Calculated properties

1. low quartz (silica), Os-for-Si substitution (Os_Si), charge +2, spin 1, about C2 symmetry, nucleus: O with 2 Si at 1.58 to 1.63 Å, 4.1 Å from the atom with the most spin, mean of 2 alike: DD-PBE0 on HSE06 geometries (remark: the ground state is unsure) ¹⁷O isotropic hyperfine coupling constant -0.72 MHz, anisotropic part b of the ¹⁷O hyperfine interaction (A∥ = a_iso + 2b) -0.39 MHz, oxygen-17 quadrupole coupling constant (QCC) -5.35 MHz, Voronoi spin population of the atom 0.003 electrons
2. interstitial C near the interface of SiO2 on the polar faces of 4H-SiC, 2.1 Å into the amorphous SiO2 from interface 1, the Si face, (0001), of 4H-SiC against SiO2, bonded to 1 O at charge +2, bonded to 1 H + 1 O + 1 Si at charge -1: HSE06 (remark: one site in one model; a metastable level; the defect moves or rebonds away from this site; this method missed its lab check; includes rebonding) vertical charge transition level (charge +1 to 0) above the valence-band maximum of 4H-SiC 3.42 eV, relaxation energy after the vertical transition from charge +1 to 0 3.11 eV, offset ΔQ of the potential energy minima in the configuration coordinate diagram, +1/0 8.0 amu^½ Å
3. GaAs (gallium arsenide), vanadium-for-Ga substitution, charge 0, spin 1, about Td symmetry, nucleus: Ga with 4 As at 2.45 to 2.46 Å, 4.02 Å from the atom with the most spin, mean of 12 alike: HSE06 (remark: the isotropic part lacks core polarization) ⁶⁹Ga A-tensor eigenvalue of least magnitude 22.8 MHz, ⁶⁹Ga A-tensor eigenvalue of intermediate magnitude 22.9 MHz, principal value of A(⁶⁹Ga) with the greatest magnitude 25.5 MHz
4. bare tetragonal SrTiO₃(001), TiO₂-ended, after 2.5 O per nm² were each replaced by 2 Cl, reaction O(surface) + Cl2(g) → 2 Cl(surface) + 1/2 O2(g), periodic surface cell, 1.21 nm² in area: RPBE//r2SCAN+rVV10 (remark: not checked against measurements) ΔEr averaged over coverage from 0 to this value -0.72 eV
5. RhAl (space group Pm-3m), Br trapped at a vacancy of Al, Br next to 8 Rh and 6 Al: r2SCAN Br LVM energy (lowest of 3 modes, fixed host) 17 meV, energy quantum of the second-highest of the three localised bromine vibrations with the host held fixed 17 meV, ħω_max of the three Br modes (fixed host) 17 meV
6. Ru(0001), with a quarter layer of O in hcp hollows (2×2), Ni atom (bonded to 4 C, and to 3 Ru of the surface) of intact adsorbed NiCp2, coverage 0.99 per nm²: r2SCAN ΔSCF on r2SCAN+rVV10 geometries (remark: its lab check passed, but had no case like this; partly dissociated, with a bond stretched by over 18%; its calibration, in a metal, may not carry over; less sure for a transition metal in a compound) BE(Ni 2p3/2) relative to the Fermi edge with single-line experimental calibration 851.77 eV
7. pristine Mo(110) after an uptake of 7.2 Cl atoms nm⁻², recoil ejection of MoCl2 from the surface, kick along the outward normal to the group MoCl2 as a whole with ligands that it shared with its neighbours, which has 10 Mo-Mo and 4 Cl-Mo bonds to the surface and whose Mo lies 1.90 Å below the highest atom, 0.84 nm² cell at 0 K: PBEsol on r2SCAN geometries (remark: the same calculation in r2SCAN missed its lab check on differences between elements' cohesive energies) single-point removal energy of neutral MoCl₂ with no geometry optimization 11.77 eV
8. surface reaction Ir(CH₂CHCH₂)₃(ads) → Ir(CH₂CHCH₂)₂(ads) + CH₂CHCH₂(ads) on Ir(211) at an initial CH₂CHCH₂ coverage of 2.2 nm⁻², slab area 1.82 × 10⁻¹⁴ cm² per cell: harmonic transition-state theory on RPBE//rev-vdW-DF2 (remark: may be too fast, as any rise to the separated fragments isn't counted) log10(reaction probability per collision from the gas) at 300 °C, site blocking by the layer ignored -16.3
9. solid C15H30N3S6Sb (SMILES CCN(CC)C(=S)[S][Sb]([S]C(=S)N(CC)CC)[S]C(=S)N(CC)CC), molecular crystal, space group P21/c, 4 formula units per primitive cell, an ordered model of a disordered crystal: r2SCAN+rVV10//rev-vdW-DF2 (remark: the same calculation in rev-vdW-DF2 missed its lab check on differences between like compounds; melting and decomposition are ignored; a very soft mode may overstate the entropy and pressure) log10 of the vapor pressure in Pa at 25 °C -14.2, log10 of the vapor pressure in Pa at 275 °C 1.4, log10 of the vapor pressure in Pa at 325 °C 2.9, log10 of the vapor pressure in Pa at 375 °C 4.2, sublimation temperature at 1 Torr vapor pressure 572 K
10. clean Si(111)-2×2 with adatoms, band of the antisymmetric Si-H stretch of SiH3 bonded to Si (4 modes per cell) at the reacting site after the step Si2H6(g) → SiH3* + SiH3* (at an adatom and the nearest rest atom (bare Si and bare Si)), 1.5 nm² cell: r2SCAN+rVV10 (remark: not checked against measurements; the product may have lower forms) IR intensity per cell with the field normal to the surface 1.5 km/mol
11. gaseous BiCl, name: bismuth monochloride: binary-encounter-Bethe (BEB) theory on G0W0 levels//ωB97X-D3(BJ) (remark: not checked against measurements) electron collisional ionisation rate coefficient in a Maxwellian plasma with kT_e = 2 eV 6.4e-16 m³/s, electron collisional ionisation rate coefficient in a Maxwellian plasma with kT_e = 3 eV 4e-15 m³/s, electron collisional ionisation rate coefficient in a Maxwellian plasma with kT_e = 5 eV 2e-14 m³/s, electron collisional ionisation rate coefficient in a Maxwellian plasma with kT_e = 10 eV 8.2e-14 m³/s
12. amorphous ternary oxide containing indium and gallium in a mole ratio of 2 to 1, Ga atom (with a share of the trapped electrons; neighbours O at 1.90, 1.91, 2.07 and 2.12 Å; nearest metal Ga at 2.60 Å; 1.85 Å from the defect) at an O vacancy holding one H (charge -1; as H on metal; the missing O was bonded to 1 In and 2 Ga; nearest metals Ga at 1.8 Å, Ga at 2.0 Å, In at 2.4 Å, Ga at 2.8 Å and In at 3.1 Å): LAK ΔSCF on r2SCAN geometries (remark: not checked against measurements; a learned potential made the glass; it may ionize in a larger cell; metals trap two of the electrons, and in HSE06 such forms are almost never as stable as charge +1; without the cell's charged background, about 0.2 eV higher per unit of positive charge) EB(Ga 2p) − ⟨EB(Ga 2p, defect-free film)⟩ -0.64 eV
13. amorphous ternary oxide containing indium and zinc in a mole ratio of 1 to 3, O atom (bonded to 1 In and 3 Zn; to 2 In and 2 Zn without the defect; 3.70 Å from the defect) at an O vacancy holding one H (charge -1; as H on metal; the missing O was bonded to 1 In and 3 Zn; nearest metals Zn at 1.9 Å, Zn at 2.1 Å, Zn at 2.1 Å, In at 2.2 Å and Zn at 3.1 Å): HSE06 on r2SCAN geometries (remark: such values missed their lab check; a learned potential made the glass; it may ionize in a larger cell; metals trap two of the electrons, and in HSE06 such forms are almost never as stable as charge +1) C_Q(¹⁷O) 3.94 MHz
14. additional O atom in a-Ni₅₅W₄₅, mean over supercells, 50 % occupancy of the lowest-energy site vs. ideal triplet O₂ gas: RPBE on rescaled r2SCAN geometries (remark: not checked against measurements; the glass itself settled at a site, which makes this unsure; a cell of the glass isn't fully settled; a most stable site has a host atom moved to another place, and a lower one may have been missed; a learned potential made the glass) gas pressure at 25 °C as log₁₀(p/bar) -51.3, gas pressure at 100 °C as log₁₀(p/bar) -39.1, gas pressure at 400 °C as log₁₀(p/bar) -17.6
15. a 4-atom Re cluster on bare TiC(100), lowest flat-lying form: r2SCAN+rVV10 shortest Re-Re bond length in the cluster 2.37 Å, d_min to surface C 1.94 Å, total Bader charge of the cluster 0.43 e, sum of the Hirshfeld spin moments of the cluster atoms 2.3 Bohr magnetons, E_adh (vs. isolated cluster at its as-adsorbed geometry, positive if bound) 13.02 eV
16. rhombohedral LaAlO3 (space group R-3c), Hf on Al's site next to a vacancy of Al, charge -2, atom: O with 1 Al at 1.80 Å and 4 La at 2.38 to 2.73 Å, 2.1 Å from the defect: r2SCAN ground-state q_Bader(O) -1.44 e, shift in the QTAIM atomic charge of O from its value in the defect-free crystal 0.11 e